First-principles data

formula; space group; case; expt.; theory; remark; result
cubic InP; F-43m, No. 216; -0.75% isotropic strain within the (110) plane; unstrained InP (sphalerite, F-43m): band gap = 1.3 eV; HSE06; -; theoretical band gap 1.4 eV
In4Se3S; R3m, No. 160; +2% isotropic strain within the (0001) plane; -; rVV10; without LO-TO splitting; highest zone-center phonon 233 cm-1